weberite-type Ag2Te2O7 by r²SCAN → formation energy -0.8 eV per atom
BaSr3Mn4O12 (space group P-6m2) by r2SCAN+U → formation energy -2.5 eV per atom
BaSe2 (space group C2/c) by r2SCAN+rVV10 → formation energy -1.6 eV per atom
CsTi4Ge4Te4 (space group Cmmm) by r²SCAN → formation energy -0.7 eV per atom
MgPdF6 (space group R-3) by r²SCAN → formation energy -2.4 eV per atom
SbTe (space group R-3m) by rev-vdW-DF2 → formation energy -0.1 eV per atom
BaMg6Si2As2 (space group I4/mmm) by r²SCAN → formation energy -0.6 eV per atom
RuOs2Al2Ge3 (space group P-4n2) by HSE → formation energy -0.4 eV per atom
PaAu2Sn (space group P63/mmc) by r²SCAN → formation energy -0.5 eV per atom
sulphur (S) (space group P3221) by optB86b-vdW → formation energy 0.0 eV per atom; vs measured: S (monoclinic β, P21/c): formation enthalpy = 0.3 kJ/mol (relative to rhombic sulfur)
Hf2SiSe (space group P63/mmc) by GGA-PBEsol → formation energy -0.8 eV per atom
ScW2C3 (space group P63/mmc) by GGA-PBEsol → formation energy -0.4 eV per atom
TiGeF6 (space group R3) by r²SCAN → formation energy -3.1 eV per atom
HgSi18C18 (space group P3m1) by r²SCAN → formation energy -0.3 eV per atom
ScCuSn (space group F-43m) by r²SCAN → formation energy -0.6 eV per atom
AlCrP2O2N4 (space group P-1) by r²SCAN → formation energy -1.4 eV per atom
Ti4Ge2N7 (space group R-3m) by r2SCAN+rVV10 → formation energy -1.3 eV per atom
Li3TlF6 (space group R3) by r2SCAN+rVV10 → formation energy -2.7 eV per atom
MnAg3 (space group Imma) by r²SCAN → formation energy 0.0 eV per atom
ScIrSe3 (space group Pnma) by r²SCAN → formation energy -1.0 eV per atom
Li2PtAl (space group F-43m) by r²SCAN → formation energy -0.7 eV per atom
Mg2SnGeSb4 (space group I-4) by r²SCAN → formation energy -0.2 eV per atom
Sc3P2S (space group P63/mmc) by r²SCAN → formation energy -1.9 eV per atom
AgTaTe2 (space group P63mc) by r2SCAN+rVV10 → formation energy -0.2 eV per atom